Calculated properties

PBEsol run on polar orthorhombic (Pca21) Hf0.5Zr0.5O2 with Ca on 3.12% of the cation sites and compensating vacancies on 1.56% of the O sites, (001) film at -2% biaxial strain, one quasi-random Zr16Hf15CaO63 cell (remark: not checked against measurements) finished: ⟨ε^S⟩, static relative permittivity = 22.9, out-of-plane static dielectric constant at fixed strain = 25.1, average high-frequency dielectric constant ε_∞ = 5.27, low-frequency dielectric constant along [100], the long axis, at constant strain = 19.8, static relative permittivity ε_r along the b axis at constant strain = 23.7, ε_cc(0) at fixed strain, c being the polar axis = 25.1
LDA run on Y-doped monoclinic Hf0.5Zr0.5O2 (P21/c) with Y on 12.5% of cation sites and charge-compensating vacancies on 3.12% of O sites, clamped to the polar phase's (111) plane at +2% biaxial strain, in its own lowest orientation, one quasi-random Hf14Zr14Y4O62 cell (remark: not checked against measurements) finished: ⟨ε^S⟩, static relative permittivity = 19.1, static relative permittivity perpendicular to the film plane, strain held fixed, long axis inclined about 55° and twofold axis about 55° to the normal, the normal within the obtuse monoclinic angle = 19.3, average high-frequency dielectric constant ε_∞ = 5.12, lowest principal low-frequency permittivity at constant strain, electronic plus ionic = 16.9, ε_2^S (static, ε_1^S ≤ ε_2^S ≤ ε_3^S, principal values) = 19.6, maximum principal value of the clamped static dielectric tensor (constant strain) = 20.7
PBEsol run on Pca2₁ HfO2 with 6.25% Y on cation sites, compensated by vacancies on 1.56% of O sites, (001) film at -3% biaxial strain, one quasi-random Hf30Y2O63 cell (remark: not checked against measurements) finished: ⟨ε^S⟩, static relative permittivity = 20.6, out-of-plane static dielectric constant at fixed strain = 22.5, average high-frequency dielectric constant ε_∞ = 5.10, low-frequency dielectric constant along [100], the long axis, at constant strain = 18.0, static relative permittivity ε_r along the b axis at constant strain = 21.3, ε_cc(0) at fixed strain, c being the polar axis = 22.5
r²SCAN run on Pca2₁ HfO2 with 18.8% Cr on cation sites, compensated by vacancies on 4.69% of O sites, stress-free, one quasi-random Hf26Cr6O61 cell finished: ⟨ε^S⟩, static relative permittivity = 22.3, low-frequency dielectric constant along [100], the long axis, at constant strain = 19.9, static relative permittivity ε_r along the b axis at constant strain = 22.7, ε_cc(0) at fixed strain, c being the polar axis = 24.5
r²SCAN run on tetragonal (P42/nmc) ZrO2 with N on 3.12% of the anion sites and compensating vacancies on 1.56% of the O sites, clamped to the polar phase's (001) plane at +2% biaxial strain, in its own lowest orientation, Zr32O61N2 cell (remark: the same calculation in r2SCAN+rVV10 missed its lab check; the tetragonal cell is distorted, and is tetragonal only on average) finished: ⟨ε^S⟩, static relative permittivity = 19.3, zero-frequency out-of-plane permittivity, strain-clamped, with in-plane fourfold axis = 21.1, lowest principal low-frequency permittivity at constant strain, electronic plus ionic = 15.2, ε_2^S (static, ε_1^S ≤ ε_2^S ≤ ε_3^S, principal values) = 20.8, maximum principal value of the clamped static dielectric tensor (constant strain) = 21.8
r²SCAN+rVV10 run on Pca2₁ Hf0.5Zr0.5O2 with 3.12% Sr on cation sites, compensated by vacancies on 1.56% of O sites, (111) film at -3% biaxial strain, one quasi-random Zr16Hf15SrO63 cell (remark: not checked against measurements) finished: ⟨ε^S⟩, static relative permittivity = 22.3, out-of-plane static dielectric constant at fixed strain = 24.1, average high-frequency dielectric constant ε_∞ = 4.87, low-frequency dielectric constant along [100], the long axis, at constant strain = 18.9, static relative permittivity ε_r along the b axis at constant strain = 22.2, ε_cc(0) at fixed strain, c being the polar axis = 25.7
PBEsol run on P21/c ZrO2 with 3.12% of the cations replaced by Sc and 3.12% by V, stress-free, one quasi-random Zr30ScVO64 cell finished: ⟨ε^S⟩, static relative permittivity = 22.1, lowest principal low-frequency permittivity at constant strain, electronic plus ionic = 17.5, ε_2^S (static, ε_1^S ≤ ε_2^S ≤ ε_3^S, principal values) = 23.2, maximum principal value of the clamped static dielectric tensor (constant strain) = 25.6
LDA run on tetragonal P42/nmc ZrO2 co-doped with Ga on 3.12% of cation sites and F on 1.56% of anion sites, stress-free, one quasi-random Zr31GaO63F cell (remark: the same calculation in r2SCAN+rVV10 missed its lab check) finished: ⟨ε^S⟩, static relative permittivity = 39.0, lowest principal low-frequency permittivity at constant strain, electronic plus ionic = 20.5, ε_2^S (static, ε_1^S ≤ ε_2^S ≤ ε_3^S, principal values) = 47.4, maximum principal value of the clamped static dielectric tensor (constant strain) = 49.2
LDA run on rutile-type TiO2, (110) film at -3% biaxial strain, space group C2/m, the ideal rutile cell's axes a ≤ b, single domain at 0 K and fixed strain (remark: the same calculation in r2SCAN+rVV10 missed its lab check; functionals give different space groups; undoped rutile TiO2 comes out much too soft) finished: average static dielectric constant = 75.1, static dielectric constant perpendicular to the film = 77.3, total (electronic + ionic) dielectric constant along a = 55.2, zero-frequency dielectric constant for E ∥ b = 66.3, static dielectric tensor component ε_cc = 104
r²SCAN+rVV10 run on 75 cat% Zr-doped t-HfO2 (P42/nmc) with dopants filling, one after another, neighboring cation layers normal to the polar-phase a axis, stress-free, Zr24Hf8O64 cell (remark: this method missed its lab check; functionals disagree widely) finished: ⟨ε^S⟩, static relative permittivity = 56.3, lowest principal low-frequency permittivity at constant strain, electronic plus ionic = 17.8, ε_2^S (static, ε_1^S ≤ ε_2^S ≤ ε_3^S, principal values) = 74.6, maximum principal value of the clamped static dielectric tensor (constant strain) = 76.3
LDA run on coherent rutile TiO2/ZrO2 multilayer with periodic (110) stacking, 2 and 1 cation planes in turn, stress-free, space group P-1, the ideal rutile cell's axes a ≤ b, single domain at 0 K and fixed strain (remark: the same calculation in r2SCAN+rVV10 missed its lab check; the rutile cell can't hold a distortion that may lower it; undoped rutile TiO2 comes out much too soft) finished: average static dielectric constant = 80.6, zero-frequency relative permittivity along the layer normal = 79.1, total (electronic + ionic) dielectric constant along a = 54.7, zero-frequency dielectric constant for E ∥ b = 62.1, static dielectric tensor component ε_cc = 125
PBEsol run on polar orthorhombic (Pca21) HfO2 with Sm on 12.5% of the cation sites and compensating vacancies on 3.12% of the O sites, stress-free, one quasi-random Hf28Sm4O62 cell finished: ⟨ε^S⟩, static relative permittivity = 23.7, low-frequency dielectric constant along [100], the long axis, at constant strain = 20.8, static relative permittivity ε_r along the b axis at constant strain = 24.4, ε_cc(0) at fixed strain, c being the polar axis = 26.1
LDA run on La-doped monoclinic HfO2 (P21/c) with La on 6.25% of cation sites and charge-compensating vacancies on 1.56% of O sites, clamped to the polar phase's (001) plane at +3% biaxial strain, in its own lowest orientation, one quasi-random Hf30La2O63 cell (remark: not checked against measurements) finished: ⟨ε^S⟩, static relative permittivity = 18.7, clamped out-of-plane static permittivity, with the long and twofold axes both in the film plane = 20.8, average high-frequency dielectric constant ε_∞ = 4.94, lowest principal low-frequency permittivity at constant strain, electronic plus ionic = 16.0, ε_2^S (static, ε_1^S ≤ ε_2^S ≤ ε_3^S, principal values) = 19.1, maximum principal value of the clamped static dielectric tensor (constant strain) = 20.9
LDA run on tetragonal P42/nmc ZrO2 co-doped with Ta on 3.12% of cation sites and N on 1.56% of anion sites, stress-free, one quasi-random Zr31TaO63N cell (remark: the same calculation in r2SCAN+rVV10 missed its lab check) finished: ⟨ε^S⟩, static relative permittivity = 41.4, lowest principal low-frequency permittivity at constant strain, electronic plus ionic = 20.8, ε_2^S (static, ε_1^S ≤ ε_2^S ≤ ε_3^S, principal values) = 51.4, maximum principal value of the clamped static dielectric tensor (constant strain) = 51.9
PBEsol run on tetragonal P42/nmc phase of Hf0.5Zr0.5O2 with La (12.5% of cation sites) and Si (6.25% of cation sites), charge-balanced by vacancies on 3.12% of the O sublattice, stress-free, one quasi-random Hf13Zr13La4Si2O62 cell (remark: the same calculation in r2SCAN+rVV10 missed its lab check; the tetragonal cell is distorted, and is tetragonal only on average) finished: ⟨ε^S⟩, static relative permittivity = 27.0, lowest principal low-frequency permittivity at constant strain, electronic plus ionic = 25.0, ε_2^S (static, ε_1^S ≤ ε_2^S ≤ ε_3^S, principal values) = 26.7, maximum principal value of the clamped static dielectric tensor (constant strain) = 29.2
HSE06 run on Cr-doped monoclinic HfO2 (P21/c) with Cr on 6.25% of cation sites and charge-compensating vacancies on 1.56% of O sites, stress-free, one quasi-random Hf30Cr2O63 cell finished: ⟨ε^S⟩, static relative permittivity = 16.8, lowest principal low-frequency permittivity at constant strain, electronic plus ionic = 14.3, ε_2^S (static, ε_1^S ≤ ε_2^S ≤ ε_3^S, principal values) = 17.2, maximum principal value of the clamped static dielectric tensor (constant strain) = 18.8
LDA run on tetragonal (P42/nmc) Hf0.5Zr0.5O2 with Al on 6.25% of the cation sites and compensating vacancies on 1.56% of the O sites, clamped to the polar phase's (111) plane at +1% biaxial strain, in its own lowest orientation, one quasi-random Hf15Zr15Al2O63 cell (remark: the same calculation in r2SCAN+rVV10 missed its lab check; the tetragonal cell is distorted, and is tetragonal only on average) finished: ⟨ε^S⟩, static relative permittivity = 41.9, out-of-plane static permittivity at fixed strain, fourfold axis about 55° from the film normal = 37.9, lowest principal low-frequency permittivity at constant strain, electronic plus ionic = 19.6, ε_2^S (static, ε_1^S ≤ ε_2^S ≤ ε_3^S, principal values) = 51.6, maximum principal value of the clamped static dielectric tensor (constant strain) = 54.4
r²SCAN+rVV10 run on m-Hf0.5Zr0.5O2 (P21/c), clamped to the polar phase's (101) plane at -2% biaxial strain, in its own lowest orientation, one quasi-random Hf16Zr16O64 cell (remark: not checked against measurements; the monoclinic phase is strongly distorted) finished: ⟨ε^S⟩, static relative permittivity = 28.8, static permittivity normal to the film (at fixed strain, with its long axis at about 45° to the film's normal, its twofold axis in the film's plane and the normal within its acute angle) = 23.1, average high-frequency dielectric constant ε_∞ = 4.71, lowest principal low-frequency permittivity at constant strain, electronic plus ionic = 16.4, ε_2^S (static, ε_1^S ≤ ε_2^S ≤ ε_3^S, principal values) = 23.8, maximum principal value of the clamped static dielectric tensor (constant strain) = 46.1
PBEsol run on Sc-doped monoclinic Hf0.5Zr0.5O2 (P21/c) with Sc on 6.25% of cation sites and charge-compensating vacancies on 1.56% of O sites, clamped to the polar phase's (001) plane at +2% biaxial strain, in its own lowest orientation, one quasi-random Hf15Zr15Sc2O63 cell (remark: not checked against measurements) finished: ⟨ε^S⟩, static relative permittivity = 19.1, clamped out-of-plane static permittivity, with the long and twofold axes both in the film plane = 21.4, average high-frequency dielectric constant ε_∞ = 5.07, lowest principal low-frequency permittivity at constant strain, electronic plus ionic = 16.3, ε_2^S (static, ε_1^S ≤ ε_2^S ≤ ε_3^S, principal values) = 19.4, maximum principal value of the clamped static dielectric tensor (constant strain) = 21.4
LDA run on rutile TiO2 with 2 Al_Ti and 1 V_O per 8-f.u. cell, lowest arrangement found, (101) film strained 50% of the way to the lattice of SnO2, space group P1, the ideal rutile cell's axes, single domain at 0 K and fixed strain (remark: the same calculation in r2SCAN+rVV10 missed its lab check; the cell is polar, so this may be a frozen ferroelectric's response; undoped rutile TiO2 comes out much too soft) finished: average static dielectric constant = 48.8, static dielectric constant perpendicular to the film = 65.9, total (electronic + ionic) dielectric constant along a = 28.6, zero-frequency dielectric constant for E ∥ b = 29.5, static dielectric tensor component ε_cc = 88.3
PBEsol run on polar orthorhombic HfO2 (space group Pca2_1) with 6.25% of the cations replaced by Y and 6.25% by Nb, stress-free, one quasi-random Hf28Y2Nb2O64 cell finished: ⟨ε^S⟩, static relative permittivity = 23.5, low-frequency dielectric constant along [100], the long axis, at constant strain = 21.0, static relative permittivity ε_r along the b axis at constant strain = 26.2, ε_cc(0) at fixed strain, c being the polar axis = 23.5
r²SCAN+rVV10 with PBEsol's Born charges and ε∞ run on rutile TiO2 with 1 Al for Ti and 1 interstitial H in 8 formula units, lowest arrangement found, (110) film clamped to the lattice of SnO2, space group P1, the ideal rutile cell's axes a ≤ b, single domain at 0 K and fixed strain (remark: this method missed its lab check; the cell is polar, so this may be a frozen ferroelectric's response; undoped rutile TiO2 comes out much too soft) finished: average static dielectric constant = 54.9, static dielectric constant perpendicular to the film = 54.1, total (electronic + ionic) dielectric constant along a = 60.7, zero-frequency dielectric constant for E ∥ b = 52.0, static dielectric tensor component ε_cc = 52.0
HSE06 run on P42/nmc-phase ZrO2 with 12.5% Ge on the cation sublattice, dopants filling neighbouring cation planes one by one, the planes normal to the c axis of the polar phase, stress-free, Zr28Ge4O64 cell (remark: the same calculation in r2SCAN+rVV10 missed its lab check; the tetragonal cell is distorted, and is tetragonal only on average) finished: ⟨ε^S⟩, static relative permittivity = 35.1, lowest principal low-frequency permittivity at constant strain, electronic plus ionic = 18.8, ε_2^S (static, ε_1^S ≤ ε_2^S ≤ ε_3^S, principal values) = 39.9, maximum principal value of the clamped static dielectric tensor (constant strain) = 46.7
HSE06 run on Pca2₁ HfO2 with 12.5% Bi on cation sites, compensated by vacancies on 3.12% of O sites, stress-free, one quasi-random Hf28Bi4O62 cell finished: ⟨ε^S⟩, static relative permittivity = 24.1, low-frequency dielectric constant along [100], the long axis, at constant strain = 21.3, static relative permittivity ε_r along the b axis at constant strain = 24.7, ε_cc(0) at fixed strain, c being the polar axis = 26.4